{"compound": "BaCoO2", "space_group": "P3121", "system": "(10-10) surface, 11.5 Å film", "method": "MACE-MPA-0 (machine-learned potential)", "surface energy σ [J/m^2]": 0.8}